Within HSE06 ΔSCF, an O atom (bonded to 2 Si at 1.59 to 1.60 Å with an angle of 142°; 5.5 Å into the amorphous SiO2 from the interface) in a stack of amorphous SiO2 on rutile SnO2(101) (remark: atoms' shifts narrowly missed their lab check; one small model of the interface; includes this model's interface dipole) is found to have a core-level O 1s binding-energy shift (relative to the mean line inside the rutile SnO2) of 0.91 eV. Within r2SCAN with HSE06 band edges, Ni on Si's site in 3C-SiC (space group F-43m) (remark: this method missed its lab check on levels) is found to have a zero-phonon transition energy for electron capture by the q = +1 defect of 1.33 eV, a reorganisation energy λ for electron capture by a centre of charge +1 of 0.27 eV, an average phonon energy for electron capture in charge state +1 of 78 meV, a lower bound on the Huang–Rhys factor S for electron capture in charge state +1 of 3.5, a classical electron capture barrier ΔE_b (initial charge +1) of 1.04 eV and a full width at half maximum of the emission band at 300 K for electron capture at charge +1 of 0.36 eV. A C atom (bonded to 2 H, N and C; C-N 1.47 Å, C-C 1.56 Å) of gaseous bis(1-dimethylamino-2-methyl-2-propoxo)germanium (Ge(dmamp)2) (isolated molecule) was studied in r2SCAN ΔSCF on r2SCAN+rVV10 geometries, where its C 1s ionization potential (IP, relative to vacuum, aligned to one experimental line) equals 290.67 eV, its C 1s core-level shift with respect to C bound to 4 H atoms in gaseous CH4 equals -0.17 eV, its initial-state contribution to the C 1s core-level shift relative to C bonded to 4 H in gas-phase CH4 equals 1.11 eV and its final-state relaxation contribution to the C 1s chemical shift from carbon bonded to 4 hydrogen atoms in the free CH4 molecule equals -1.28 eV. RhCl adsorbed on Rh(211) precovered with 7.5 O per nm² (1.07 nm² cell) was studied in r2SCAN+rVV10//rev-vdW-DF2 (remark: the same calculation in rev-vdW-DF2 missed its lab check on clean surfaces; the layer rearranges into a higher form than its reference, and a lower one may exist; the slab's lower magnetic state isn't used), where its E_f [reference phases: Rh(s), HCl(g), H2(g)] equals -0.64 eV and its weakening of adsorption relative to the clean surface (positive if weaker) equals 0.74 eV. The reaction Mo(C6H6)2 → C12H11Mo* + H* (by C-H scission) on Pt (111), bare (1.07 nm² supercell) was studied in optB88-vdW//r2SCAN+rVV10 (remark: r2SCAN+rVV10 missed its lab check on barriers; crowded by its periodic images; its electronic state is in doubt; the adsorbed molecule has a nearly broken bond), where its activation energy E_a referenced to the adsorbed state equals 1.38 eV. The [010] step on the (100) surface of Ir (space group Fm-3m) (non-reconstructed (701) vicinal slab, 1 ML step height, 13.4 Å terrace width) was studied in LDA on rescaled PBEsol geometries (remark: such dipoles came out smaller than the few measured ones), where its step dipole moment per repeat unit (positive when it reduces the work function) equals 0.255 D. oxygen vacancy in amorphous In–Ga–O (In:Ga = 1:5) (180-atom model no. 4) was studied in HSE06 (relaxed in HSE06) + transition-state theory with r2SCAN prefactors (remark: a learned potential made the glass; not checked against measurements; corrected for the glass's own relaxation), where its base-10 logarithm of the defect diffusivity in cm²/s at 100 °C, Fermi energy at the conduction band edge, with trapping at charge 0 equals -22.9, its base-10 logarithm of the defect diffusivity in cm²/s at 200 °C, Fermi energy at the conduction band edge, with trapping at charge 0 equals -18.1, its base-10 logarithm of the defect diffusivity in cm²/s at 300 °C, Fermi energy at the conduction band edge, with trapping at charge 0 equals -15.0 and its base-10 logarithm of the defect diffusivity in cm²/s at 400 °C, Fermi energy at the conduction band edge, with trapping at charge 0 equals -12.7. The etch step (*N)2(*NH)GaCl → the surface without it + GaCl(g) (GaCl leaving; once the site has reacted with 1 HCl) on GaN(10-10) (clean surface) (0.99 nm² surface cell) was studied in HSE06-D3(BJ)//r2SCAN+rVV10 (remark: not checked against measurements; a higher saddle may lie on the way; a spin crossing wasn't calculated; it's only for a move to another site; the saddle covers only part of the step; the saddle may be that of another motion), where its reaction barrier height equals 3.78 eV, its reverse activation energy relative to the adsorbed products equals 0.12 eV and its overall energy barrier (largest increase from any state to a subsequent one, including desorption) equals 7.21 eV. Within scalar-relativistic r2SCAN, the Ge–Pd pair (neutral atoms, isolated) (lab energies for Ge on stationary Pd, classical scattering off the repulsive wall of the lowest electronic state found) (remark: not checked against measurements) is found to have a nuclear stopping cross-section ε_n at an incident energy of 168 eV of 352 eV Å², a nuclear stopping cross-section ε_n at an incident energy of 505 eV of 687 eV Å², a nuclear stopping cross-section ε_n at an incident energy of 1682 eV of 1240 eV Å² and a nuclear stopping cross-section ε_n at an incident energy of 5047 eV of 1990 eV Å². Within ωB97M-V, the gas-phase reaction SrCp2 + NH3 → SrCp(NH2) + CpH is found to have a transition-state imaginary wavenumber (magnitude) of 554 cm^-1, a N-H distance of the breaking bond at the TS of 1.656 Å, a Sr-C distance of the breaking bond at the TS of 3.017 Å, a C···H separation in the TS structure for the nascent bond of 1.234 Å and a Sr···N separation in the TS structure for the nascent bond of 2.442 Å. Within r2SCAN+rVV10, the reaction MoCl5 → MoCl4* + Cl* at a full inhibitor layer of butanethiol (bound by BuSH → C4H9S* + ½ H2; 5.6 per nm²), less one molecule per cell, on pristine (100) surface of TiN (1.78 nm² supercell) (remark: not checked against measurements; other bonds change too; the inhibitors move aside, over an unknown barrier; the reference layer relaxed to a lower form; the top may be a constrained point on the way into the layer) is found to have an apparent barrier (transition state vs. separated reactants) of 0.04 eV and a TS energy on the inhibited surface relative to that on the uninhibited surface, each at its best site of 5.67 eV. Within HSE06 on r2SCAN geometries, an In atom (bonded to 5 O; to 6 O without the defect; 2.43 Å from the defect) at an O vacancy holding two H (charge +2; as one H on metal and a hydroxyl; the missing O was bonded to 4 In; nearest metals In at 2.0 Å, In at 2.3 Å, In at 2.4 Å, In at 2.7 Å and In at 3.6 Å) in a-InGaZnO (In:Ga:Zn = 2:1:1) (remark: such values missed their lab check, which had only other elements; a learned potential made the glass) is found to have a nuclear quadrupole interaction constant C_Q(¹¹⁵In) of 371 MHz. A Si antisite on the N site adjacent to the O interstitial in β-Si3N4 (charge state -1, at the N site coordinated by 3 Si at 1.73–1.74 Å) was studied in r²SCAN (remark: such values missed their lab check; the frozen core may make Si's shifts 10 to 20% too large), where its ΔE_B(Si 2p) w.r.t. perfect bulk (initial-state approx., 1 atom, 0.8 Å from defect center) equals -3.73 eV, its ΔE_B(Si 2p) w.r.t. perfect bulk (initial-state approx., 1 atom, 2.2 Å from defect center) equals -0.41 eV, its initial-state Si 2p core-level binding-energy shift relative to the perfect crystal, averaged over 2 atoms 2.4 Å from the defect center equals -1.62 eV, its ΔE_B(Si 2p) w.r.t. perfect bulk (initial-state approx., 1 atom, 2.6 Å from defect center) equals -1.01 eV and its initial-state Si 2p core-level binding-energy shift relative to the perfect crystal, averaged over 2 atoms 3.8 Å from the defect center equals -0.45 eV. The reaction [C6H7N]* + MoO2Cl2 → [C6H7N]·MoO2Cl2 at a full inhibitor layer of aniline (bound by aniline → aniline*; 0.9 per nm²) on amorphous Al2O3 with 7.2 F per nm² (1.11 nm² cell, gas at 10 Pa) was studied in transition-state theory on optB88-vdW//r2SCAN+rVV10 (remark: not checked against measurements; one patch of a glass that a learned potential made; the slab has a lower form; with estimated vibrations), where its log10 of the site-normalised net rate (s⁻¹) at 250 °C, parallel reactions not considered equals -9.6, its log10 of the site-normalised net rate (s⁻¹) at 400 °C, parallel reactions not considered equals -6.3 and its log10 of the site-normalised net rate (s⁻¹) at 550 °C, parallel reactions not considered equals -4.3. the gas-phase DEA reaction RuF2(OH) + e⁻ → RuF(OH)⁻ + F was studied in r2SCAN-D4//ωB97X-D3(BJ) (remark: not checked against measurements; an electronic state is unsure), where its thermochemical threshold at 0 K equals 2.18 eV. Rh2Si (space group Pnma) was studied in RPBE + Boltzmann transport (remark: the same calculation in r2SCAN missed its lab check; the mean free path is too short for Boltzmann transport to be reliable), where its electrical resistivity due to phonon scattering at 295 K, current along a equals 64.4 uOhm cm, its b-axis phonon-limited resistivity at 295 K equals 70.8 uOhm cm, its phonon-limited electrical resistivity along c at 295 K equals 45.2 uOhm cm and its average electrical resistivity over crystal directions at 295 K, phonon scattering only equals 57.9 uOhm cm. A surface Co atom (bonded to 7 Si, and to S of the adsorbate; 0.7 Å below the adsorbate-free surface's top heavy atom) beside reacted SOCl2 (split into OS (on Co and Si) and 2 × Cl (on Co and Si)) on (111)-oriented CoSi2 with a bare surface ending in the atomic planes Si, Co, Si (0.91 nm⁻² coverage) was studied in r2SCAN ΔSCF on r2SCAN+rVV10 geometries (remark: its lab check passed, but had no case like this; its calibration, in a metal, may not carry over; other products may be lower), where its Co 2p3/2 binding energy (referenced to the Fermi level, calibrated to one measured line) equals 778.54 eV. Within transition-state theory on HSE06-D3(BJ)//r2SCAN+rVV10, the etch step (*O)Si(CH3)3 + H2O(g) → (*O)Si(CH3)2(OH) + CH4(g) (H2O replacing CH3) on α-cristobalite SiO2(101) surface with 2.4 trimethylsiloxy groups/nm² and 2.4 OH/nm² (1.63 nm² surface cell) (remark: r2SCAN+rVV10 missed its lab check on barriers) is found to have a log10 of the reaction rate per free site (s⁻¹) from the gas at 1 Torr and 250 °C of -13.9, a log10 of the reaction rate per free site (s⁻¹) from the gas at 1 Torr and 600 °C of -7.5, a log10 of the surface reaction rate constant in s⁻¹ at 25 °C, from the adsorbed state of -26.0, a log10 of the surface reaction rate constant in s⁻¹ at 250 °C, from the adsorbed state of -9.5 and a log10 of the surface reaction rate constant in s⁻¹ at 600 °C, from the adsorbed state of -0.7. Within r²SCAN, Cl at the Σ17 (530)[001] symmetrical tilt grain boundary in body-centred cubic Mo (replacing molybdenum 1.4 Å from the grain-boundary plane, one solute atom for every 0.87 nm²) (remark: this method missed its lab check) is found to have an impurity segregation energy with respect to the substitutional position in bulk Mo (negative = attractive) of -1.74 eV. wurtzite AlN with Zn on 16.7% of the cation sites and Si on 16.7% of the cation sites ((0001) film at +3% biaxial strain, one quasi-random Al32Zn8Si8N48 cell) was studied in r2SCAN+rVV10 (remark: not checked against measurements), where its longitudinal acoustic velocity along c (open circuit) equals 9.72 km s⁻¹. the Ni–Sn pair (neutral atoms, isolated) (lowest-energy electronic state found) was studied in scalar-relativistic r2SCAN, where its ε_HOMO(R = 0.3 Å) equals -2.62 eV, its ε_HOMO(R = 0.35 Å) equals -4.14 eV, its ε_HOMO(R = 0.4 Å) equals -6.75 eV, its ε_HOMO(R = 0.45 Å) equals -6.40 eV, its ε_HOMO(R = 0.5 Å) equals -5.87 eV and its ε_HOMO(R = 0.6 Å) equals -5.41 eV. an isolated pair of neutral Ir and Tl atoms (lowest electronic state found, relative to the separate atoms) was studied in scalar-relativistic Hartree-Fock (remark: not checked against measurements; lacks spin-orbit coupling, which matters here), where its two-body interaction energy at 1.2 Å separation equals 154.5 eV, its two-body interaction energy at 1.3 Å separation equals 102.2 eV, its two-body interaction energy at 1.4 Å separation equals 68.01 eV, its two-body interaction energy at 1.5 Å separation equals 45.41 eV, its two-body interaction energy at 1.6 Å separation equals 30.35 eV and its two-body interaction energy at 1.8 Å separation equals 13.02 eV. Within harmonic transition-state theory on RPBE//rev-vdW-DF2, the reaction Si3H8* → SiH3SiH2* + SiH3* on Si-terminated C54-TiSi2(111) precovered with 10.3 Cl per nm² (surface cell area 1.36 nm²) (remark: the surface itself rearranges; the layer rearranges into a higher form than its reference, and a lower one may exist; the layer rearranges into a lower form than its reference; the layer has a lower arrangement that the search missed; the saddle has no imaginary mode on a rigid slab; counts from the reactant's rearranged layer; the top may be too high, as its layer is in a higher form than the reactant's; may include a further rebuilding of the surface) is found to have a log10 of the reverse rate coefficient in s⁻¹ per surface site at 300 °C, for unit coverages of the reacting species of -4.1. Within r2SCAN-D4//ωB97X-D3(BJ), the reaction OsI2(g) + e⁻ → OsI⁺(g) + I(g) + 2e⁻ (remark: not checked against measurements; includes a large, rough spin-orbit shift) is found to have a thermochemical threshold at 0 K of 11.18 eV.